Calculated properties

crystal & space group & system & functional & result & lab value \\
\hline
orthorhombic NiBaGe & Pnma & - & DFT (r2SCAN) & magnetic moment 0.00 μB per atom & - \\
orthorhombic Sn$_7$Rh$_2$Sr$_3$(010) surface & Cmmm & - & DFT (r2SCAN) & work function 2.42 eV & - \\
BaMg15Cd8Te8Se16 & P1 & (11-1) surface & DFT (r2SCAN) & surface energy 0.35 J/m² & - \\
rhombohedral Fe$_7$Ta$_6$ & R-3m & - & DFT (r2SCAN) & formation energy -0.09 eV per atom & - \\
Ba4Mo3O10 & Cmce & no spin & hybrid DFT (HSE06) & formation energy -2.34 eV per atom & - \\
hexagonal BiHf$_2$N & P6$_3$/mmc & - & DFT (r2SCAN) & shear modulus 56 GPa; Young's modulus 149 GPa & - \\
Mg3V2O8 & Cmce & - & G0W0 with the Bethe-Salpeter equation (from r2SCAN) & calculated optical gap by G0W0 and the Bethe-Salpeter equation 3.87 eV; energy of the lowest direct exciton by G0W0 and the Bethe-Salpeter equation 3.87 eV; calculated binding energy of the exciton that the optical gap counts 2.00 eV & optical gap = 3.85 eV (fundamental absorption boundary, optical absorption) \\
tetragonal Sc$_2$Cu$_2$Sr$_3$O$_5$S$_2$ & I4/mmm & - & DFT (r2SCAN) & shear modulus 50 GPa; Young's modulus 128 GPa & - \\